{"compound": "gas-phase dissociation RhCp(CO)(PMe3)⁻ → RhCp(PMe3)⁻ + CO", "method": "ωB97M-V//ωB97X-D3(BJ)", "remark": "not checked against measurements; far from the other functionals; the ion is at best metastable; a dipole-bound anion wouldn't show in this basis", "energy of dissociation at 0 K [eV]": 1.48}
{"compound": "the gas-phase dissociation NbCl5(AsH3)⁺ (in loosely held pieces) → NbCl5 + AsH3⁺", "method": "ωB97M-V//ωB97X-D3(BJ)", "remark": "not checked against measurements; DFT may falsely share the charge between the ion's pieces", "energy of dissociation at 0 K [eV]": 0.96}
{"compound": "gas-phase dissociation InMe(Me-amd)⁻ → InMe + Me-amd⁻", "system": "Me-amd: N,N'-dimethylacetamidinato", "method": "ωB97M-V//ωB97X-D3(BJ)", "remark": "not checked against measurements", "energy of dissociation at 0 K [eV]": 1.47}
{"compound": "the gas-phase dissociation Me2O⁺ → CH2OMe⁺ + H", "system": "parent molecule: dimethyl ether", "method": "ωB97M-V//ωB97X-D3(BJ)", "remark": "not checked against measurements", "energy of dissociation at 0 K [eV]": 1.25}
{"compound": "anion dissociation (CH2Br⁻ → CH2⁻ + Br, gas phase)", "method": "ωB97M-V//ωB97X-D3(BJ)", "remark": "not checked against measurements", "energy of dissociation at 0 K [eV]": 3.60}
{"compound": "gas-phase dissociation InCpMe2⁻ (rearranged) → InMe2 + Cp⁻", "method": "ωB97M-V//ωB97X-D3(BJ)", "remark": "not checked against measurements", "energy of dissociation at 0 K [eV]": 1.33}
{"compound": "Cl⁻ + SbCl(NCO) dissociation channel of isolated SbCl2(NCO)⁻", "method": "ωB97M-V//ωB97X-D3(BJ)", "remark": "not checked against measurements", "energy of dissociation at 0 K [eV]": 1.74}
{"compound": "Cl⁻ + POCl dissociation channel of isolated POCl2⁻", "method": "ωB97M-V//ωB97X-D3(BJ)", "remark": "not checked against measurements", "energy of dissociation at 0 K [eV]": 1.69}
{"compound": "the gas-phase dissociation PH2(OtBu)⁺ → PH2 + OtBu⁺ (rearranged)", "method": "ωB97M-V//ωB97X-D3(BJ)", "remark": "not checked against measurements", "energy of dissociation at 0 K [eV]": 0.81}
{"compound": "gas-phase dissociation SiF3(SH)⁻ (in loosely held pieces) → SiF3 + SH⁻", "method": "ωB97M-V//ωB97X-D3(BJ)", "remark": "not checked against measurements", "energy of dissociation at 0 K [eV]": 1.94}
{"compound": "the gas-phase dissociation GaH3(C2H4)⁻ → GaH2(C2H4)⁻ + H", "method": "ωB97M-V//ωB97X-D3(BJ)", "remark": "not checked against measurements", "energy of dissociation at 0 K [eV]": 2.22}
{"compound": "gas-phase dissociation Fe(dmbd)⁺ → Fe + dmbd⁺", "system": "dmbd: 2,3-dimethylbutadiene", "method": "ωB97M-V//ωB97X-D3(BJ)", "remark": "not checked against measurements", "energy of dissociation at 0 K [eV]": 3.12}